Simulation summary

orthorhombic Na2LiBiO4 [No. 69]; DFT-HSE06; photon energy at which the absorption coefficient reaches 10 μm⁻¹ 3.219 eV; power reflection coefficient at 589 nm 12.24 %; refractive index n (λ = 589 nm) 2.076; imaginary refractive index (589 nm) 0.000; refractive index n (λ = 193 nm) 2.024; imaginary refractive index (193 nm) 1.064